crystal, system, method, remark, "incorporation energy of the added O relative to O₂ at 0 K, uncorrected [eV]"
a shorted capacitor of polar (Pca21) Hf0.5Zr0.5O2 (001) between Ti-ended TiN(111) electrodes, "8 cation planes thick, ordered alloy, rock-salt TiN strained to fit the film, abrupt single-domain model, polarization counted from cubic fluorite, polarized from bottom to top, with one added O atom in the top electrode, one per 79 Å², neutral cell", PBEsol on r2SCAN+rVV10 geometries, not checked against measurements; an electrode reconstructed; the defect may be spread over several sites; the film became distorted at an interface, -4.67
orthorhombic (Pca2_1) Hf₀.₅Zr₀.₅O₂(001) ferroelectric capacitor with W(110) electrodes at zero bias, "8 cation planes thick, ordered alloy, bcc W strained to fit the film, abrupt single-domain model, polarization counted from cubic fluorite, polarized from bottom to top, with one added O atom in the bottom electrode, one per 79 Å², neutral cell", PBEsol on r2SCAN+rVV10 geometries, not checked against measurements; the added atom left the layer that it was put in, -0.89
orthorhombic (Pca2_1) Hf₀.₅Zr₀.₅O₂(001) ferroelectric capacitor with Mo(110) electrodes at zero bias, "8 cation planes thick, ordered alloy, bcc Mo strained to fit the film, abrupt single-domain model, polarization counted from cubic fluorite, polarized from bottom to top, with one added O atom in the bottom electrode, one per 79 Å², neutral cell", LDA on r2SCAN+rVV10 geometries, not checked against measurements, -2.42